Computed values

Calculations on the reaction O-H* + Si(nPr)Cl3 → O-Si(nPr)Cl2* + HCl (Si(nPr)Cl3 = trichloro(propyl)silane) on a-SiO2 (4.1 OH/nm²) (1.45 nm² supercell, gas pressure 10 Pa) with transition-state theory on ωB97M-V//r²SCAN+rVV10 (remark: r2SCAN+rVV10 missed its lab check on sticking probabilities; one patch of a glass that a learned potential made; the slab has a lower form) yield a Arrhenius activation energy of the reaction from the adsorbed state (250 °C) of 1.33 eV, a log10 of the rate constant of the reaction from the adsorbed state in s⁻¹ (250 °C) of -1.4, a log10 of the reverse rate constant in s⁻¹ (250 °C) of -3.2 and a log10 of the reaction probability per collision (250 °C) of -11.7.

Calculations on a Ga atom (bonded to 4 O at 1.82 to 1.90 Å) in amorphous InGaZnO4 (cooled at 270 K/ps) (defect-free, quenched sample 3) with HSE06 on r²SCAN geometries (remark: such values missed their lab check; a learned potential made the glass; the sign means little, as η is near 1) yield a quadrupole coupling C_Q of ⁷¹Ga of -12.4 MHz.

With optB88-vdW//rev-vdW-DF2, we obtain for the reaction NH3* → NH2* + H* on Ru(0001) precovered with 9.8 CH per nm² (1.02 nm² cell) (remark: the same calculation in rev-vdW-DF2 missed its lab check on clean surfaces' barriers; the barrier may be too high, as the path starts above the reactants' lowest state; any barrier to entering the layer is left out) an energy of the transition state relative to the gas-phase reactant of 0.28 eV.